## HfCd (P4/nmm)
GGA-PBEsol results
DOS within ~0.2 eV of E_F: 0.610 states/eV per atom
Fermi-surface average of v_F: 4.422 10⁵ m/s
VRH shear modulus G: 40.28 GPa
polycrystalline Young's modulus (Hill): 105.7 GPa
elastic stiffness coefficient c11: 182.7 GPa
elastic stiffness coefficient c12: 29.36 GPa